CoGa3 [P42/mnm] was studied in r2SCAN (remark: doubtful: the average over energy may be far from the value at the Fermi level itself, and can even change the other way), where its density of electronic states g(E) within roughly 0.4 eV on either side of the Fermi level equals 0.312 states/eV per atom.

Nb₄Co₇Cu [P2/m, no. 10] (+1.5% [001] uniaxial strain, lateral dimensions fixed) was studied in RPBE, where its density of electronic states g(E) within roughly 0.4 eV on either side of the Fermi level equals 1.540 states/eV per atom.

Hf₂RuNi [P4/mmm, no. 123] was studied in LDA, where its density of electronic states g(E) within roughly 0.4 eV on either side of the Fermi level equals 0.742 states/eV per atom.

Within PBE, CoNiCuAl₃ [Pm, no. 6] (-2.25% (010) biaxial strain) is found to have a density of electronic states g(E) within roughly 0.4 eV on either side of the Fermi level of 0.376 states/eV per atom, a degree of spin polarisation around EF of -7.76 % and a largest local magnetic moment (spin contribution) of 0.633 Bohr magnetons.